Calculated properties

LaAsP4 [P2_1/m, #11], electron carriers; HSE06+SOC; thermopower S with 1e+18 carriers/cm³ at room temperature: -397 μV K⁻¹; thermopower S with 1e+19 carriers/cm³ at room temperature: -206 μV K⁻¹; thermopower S with 1e+20 carriers/cm³ at room temperature: -64 μV K⁻¹
SrTe2 [I4/mcm, #140], positive charge carriers (holes); r2SCAN+SOC (remark: The undoped crystal's own electrons and holes change the coefficient by 10 μV/K or more up to 10¹⁸ per cm³ at 600 K and up to 10¹⁹ at 900 K, and the second set's often at heavier doping and lower temperature too. Those values, of which some even have their sign reversed, hang on the gap, and on giving electrons and holes the same relaxation time. r2SCAN usually makes a gap too narrow. HSE06 gives these bands a gap of 0.84 eV); thermopower S with 1e+18 carriers/cm³ at room temperature: 397 μV K⁻¹; thermopower S with 1e+19 carriers/cm³ at room temperature: 207 μV K⁻¹; thermopower S with 1e+20 carriers/cm³ at room temperature: 67 μV K⁻¹
α-anhydrous magnesium sulfate, positive charge carriers (holes); r2SCAN+SOC; thermopower S with 1e+18 carriers/cm³ at room temperature: 676 μV K⁻¹; thermopower S with 1e+19 carriers/cm³ at room temperature: 479 μV K⁻¹; thermopower S with 1e+20 carriers/cm³ at room temperature: 291 μV K⁻¹; thermopower S with 1e+21 carriers/cm³ at room temperature: 134 μV K⁻¹
Ag4HfTe4 [I-42m], holes; HSE06+SOC; thermopower S with 1e+18 carriers/cm³ at room temperature: 502 μV K⁻¹; thermopower S with 1e+19 carriers/cm³ at room temperature: 308 μV K⁻¹; thermopower S with 1e+20 carriers/cm³ at room temperature: 143 μV K⁻¹; thermopower S with 1e+21 carriers/cm³ at room temperature: 54 μV K⁻¹
TeO2 [Fdd2], electrons; r2SCAN+SOC; thermopower S with 1e+18 carriers/cm³ at room temperature: -450 μV K⁻¹; thermopower S with 1e+19 carriers/cm³ at room temperature: -257 μV K⁻¹; thermopower S with 1e+20 carriers/cm³ at room temperature: -99 μV K⁻¹; thermopower S with 1e+21 carriers/cm³ at room temperature: -56 μV K⁻¹
tribarium tungstate [P-1, #2], electron carriers; r2SCAN+SOC; thermopower S with 1e+18 carriers/cm³ at room temperature: -563 μV K⁻¹; thermopower S with 1e+19 carriers/cm³ at room temperature: -367 μV K⁻¹; thermopower S with 1e+20 carriers/cm³ at room temperature: -184 μV K⁻¹; thermopower S with 1e+21 carriers/cm³ at room temperature: -58 μV K⁻¹
Ga2Ti2O7 [P2_1/c, #14], electron carriers; r2SCAN+SOC; thermopower S with 1e+18 carriers/cm³ at room temperature: -731 μV K⁻¹; thermopower S with 1e+19 carriers/cm³ at room temperature: -532 μV K⁻¹; thermopower S with 1e+20 carriers/cm³ at room temperature: -335 μV K⁻¹; thermopower S with 1e+21 carriers/cm³ at room temperature: -144 μV K⁻¹
Cu3NbSe2S2 [Cmm2], holes; HSE06+SOC; thermopower S with 1e+18 carriers/cm³ at room temperature: 450 μV K⁻¹; thermopower S with 1e+19 carriers/cm³ at room temperature: 261 μV K⁻¹; thermopower S with 1e+20 carriers/cm³ at room temperature: 139 μV K⁻¹; thermopower S with 1e+21 carriers/cm³ at room temperature: 67 μV K⁻¹
GeSb4S7 [P21/m], holes; HSE06+SOC; thermopower S with 1e+18 carriers/cm³ at room temperature: 526 μV K⁻¹; thermopower S with 1e+19 carriers/cm³ at room temperature: 331 μV K⁻¹; thermopower S with 1e+20 carriers/cm³ at room temperature: 157 μV K⁻¹; thermopower S with 1e+21 carriers/cm³ at room temperature: 43 μV K⁻¹
IrSiS [P2_1/c, #14], electron carriers; r2SCAN+SOC (remark: The undoped crystal's own electrons and holes change the coefficient by 10 μV/K or more up to 10¹⁸ per cm³ at 900 K, and the second set's often at heavier doping and lower temperature too. Those values hang on the gap, and on giving electrons and holes the same relaxation time. r2SCAN usually makes a gap too narrow. HSE06 gives these bands a gap of 1.75 eV); thermopower S with 1e+18 carriers/cm³ at room temperature: -610 μV K⁻¹; thermopower S with 1e+19 carriers/cm³ at room temperature: -413 μV K⁻¹; thermopower S with 1e+20 carriers/cm³ at room temperature: -230 μV K⁻¹; thermopower S with 1e+21 carriers/cm³ at room temperature: -75 μV K⁻¹
CrB-type strontium monosilicide, electron carriers; r2SCAN+SOC (remark: The undoped crystal's own electrons and holes change the coefficient by 10 μV/K or more up to 10²¹ per cm³ at 300 K, up to 10²¹ at 600 K and up to 10²¹ at 900 K, and the second set's often at heavier doping and lower temperature too. Those values, of which some even have their sign reversed, hang on the overlap, and on giving electrons and holes the same relaxation time. r2SCAN can close a real gap); thermopower S with 1e+18 carriers/cm³ at room temperature: 1 μV K⁻¹; thermopower S with 1e+19 carriers/cm³ at room temperature: 1 μV K⁻¹; thermopower S with 1e+20 carriers/cm³ at room temperature: 1 μV K⁻¹; thermopower S with 1e+21 carriers/cm³ at room temperature: -1 μV K⁻¹
SrZn2Sb2 [P-3m1, #164], electron carriers; HSE06+SOC; thermopower S with 1e+18 carriers/cm³ at room temperature: -317 μV K⁻¹; thermopower S with 1e+19 carriers/cm³ at room temperature: -172 μV K⁻¹; thermopower S with 1e+20 carriers/cm³ at room temperature: -35 μV K⁻¹
Si3As4 [P-43m, #215], positive charge carriers (holes); r2SCAN+SOC (remark: The undoped crystal's own electrons and holes change the coefficient by 10 μV/K or more up to 10¹⁸ per cm³ at 600 K and up to 10¹⁹ at 900 K, and the second set's often at heavier doping and lower temperature too. Those values hang on the gap, and on giving electrons and holes the same relaxation time. r2SCAN usually makes a gap too narrow. HSE06 gives these bands a gap of 0.92 eV); thermopower S with 1e+18 carriers/cm³ at room temperature: 626 μV K⁻¹; thermopower S with 1e+19 carriers/cm³ at room temperature: 428 μV K⁻¹; thermopower S with 1e+20 carriers/cm³ at room temperature: 234 μV K⁻¹; thermopower S with 1e+21 carriers/cm³ at room temperature: 71 μV K⁻¹
BaGa2GeSe6 [P1], electrons; HSE06+SOC; thermopower S with 1e+18 carriers/cm³ at room temperature: -596 μV K⁻¹; thermopower S with 1e+19 carriers/cm³ at room temperature: -398 μV K⁻¹; thermopower S with 1e+20 carriers/cm³ at room temperature: -207 μV K⁻¹; thermopower S with 1e+21 carriers/cm³ at room temperature: -61 μV K⁻¹
Rb2P2S6 [Immm], electrons; r2SCAN+SOC; thermopower S with 1e+18 carriers/cm³ at room temperature: -585 μV K⁻¹; thermopower S with 1e+19 carriers/cm³ at room temperature: -388 μV K⁻¹; thermopower S with 1e+20 carriers/cm³ at room temperature: -201 μV K⁻¹; thermopower S with 1e+21 carriers/cm³ at room temperature: -52 μV K⁻¹
Zn2In2S5 [R3m], holes; r2SCAN+SOC (remark: The undoped crystal's own electrons and holes change the coefficient by 10 μV/K or more up to 10¹⁹ per cm³ at 600 K and up to 10¹⁹ at 900 K, and the second set's often at heavier doping and lower temperature too. Those values, of which some even have their sign reversed, hang on the gap, and on giving electrons and holes the same relaxation time. r2SCAN usually makes a gap too narrow. HSE06 gives these bands a gap of 0.85 eV); thermopower S with 1e+18 carriers/cm³ at room temperature: 544 μV K⁻¹; thermopower S with 1e+19 carriers/cm³ at room temperature: 348 μV K⁻¹; thermopower S with 1e+20 carriers/cm³ at room temperature: 159 μV K⁻¹; thermopower S with 1e+21 carriers/cm³ at room temperature: 20 μV K⁻¹
Ba3TeS2 [P-3m1, #164], positive charge carriers (holes); HSE06+SOC; thermopower S with 1e+18 carriers/cm³ at room temperature: 474 μV K⁻¹; thermopower S with 1e+19 carriers/cm³ at room temperature: 280 μV K⁻¹; thermopower S with 1e+20 carriers/cm³ at room temperature: 114 μV K⁻¹; thermopower S with 1e+21 carriers/cm³ at room temperature: 25 μV K⁻¹
Te2SO7 [Pmn2_1, #31], positive charge carriers (holes); r2SCAN+SOC; thermopower S with 1e+18 carriers/cm³ at room temperature: 620 μV K⁻¹; thermopower S with 1e+19 carriers/cm³ at room temperature: 422 μV K⁻¹; thermopower S with 1e+20 carriers/cm³ at room temperature: 229 μV K⁻¹; thermopower S with 1e+21 carriers/cm³ at room temperature: 69 μV K⁻¹
TlErSe2 [R-3m, #166], positive charge carriers (holes); r2SCAN+SOC; thermopower S with 1e+18 carriers/cm³ at room temperature: 338 μV K⁻¹; thermopower S with 1e+19 carriers/cm³ at room temperature: 156 μV K⁻¹; thermopower S with 1e+20 carriers/cm³ at room temperature: 46 μV K⁻¹
AgInZrS4 [Imma, #74], electron carriers; HSE06+SOC; thermopower S with 1e+18 carriers/cm³ at room temperature: -379 μV K⁻¹; thermopower S with 1e+19 carriers/cm³ at room temperature: -192 μV K⁻¹; thermopower S with 1e+20 carriers/cm³ at room temperature: -62 μV K⁻¹; thermopower S with 1e+21 carriers/cm³ at room temperature: -47 μV K⁻¹
Sc11Nb3O24 [P1, #1], positive charge carriers (holes); r2SCAN+SOC; thermopower S with 1e+18 carriers/cm³ at room temperature: 684 μV K⁻¹; thermopower S with 1e+19 carriers/cm³ at room temperature: 487 μV K⁻¹; thermopower S with 1e+20 carriers/cm³ at room temperature: 296 μV K⁻¹; thermopower S with 1e+21 carriers/cm³ at room temperature: 131 μV K⁻¹
Ba2YInTe5 [Cmc2_1, #36], positive charge carriers (holes); HSE06+SOC; thermopower S with 1e+18 carriers/cm³ at room temperature: 440 μV K⁻¹; thermopower S with 1e+19 carriers/cm³ at room temperature: 254 μV K⁻¹; thermopower S with 1e+20 carriers/cm³ at room temperature: 114 μV K⁻¹; thermopower S with 1e+21 carriers/cm³ at room temperature: 21 μV K⁻¹
CaTe2 [I4/mcm, #140], positive charge carriers (holes); r2SCAN+SOC (remark: The undoped crystal's own electrons and holes change the coefficient by 10 μV/K or more up to 10¹⁸ per cm³ at 300 K, up to 10¹⁹ at 600 K and up to 10²⁰ at 900 K, and the second set's often at heavier doping and lower temperature too. Those values, of which some even have their sign reversed, hang on the gap, and on giving electrons and holes the same relaxation time. r2SCAN usually makes a gap too narrow. HSE06 gives these bands a gap of 0.58 eV); thermopower S with 1e+18 carriers/cm³ at room temperature: 360 μV K⁻¹; thermopower S with 1e+19 carriers/cm³ at room temperature: 192 μV K⁻¹; thermopower S with 1e+20 carriers/cm³ at room temperature: 59 μV K⁻¹
Pd5GaAs [P4/mmm, #123], electron carriers; r2SCAN+SOC (remark: The undoped crystal's own electrons and holes change the coefficient by 10 μV/K or more up to 10²¹ per cm³ at 300 K, up to 10²¹ at 600 K and up to 10²¹ at 900 K, and the second set's often at heavier doping and lower temperature too. Those values, of which some even have their sign reversed, hang on the overlap, and on giving electrons and holes the same relaxation time. r2SCAN can close a real gap); thermopower S with 1e+18 carriers/cm³ at room temperature: 3 μV K⁻¹; thermopower S with 1e+19 carriers/cm³ at room temperature: 3 μV K⁻¹; thermopower S with 1e+20 carriers/cm³ at room temperature: 3 μV K⁻¹; thermopower S with 1e+21 carriers/cm³ at room temperature: -2 μV K⁻¹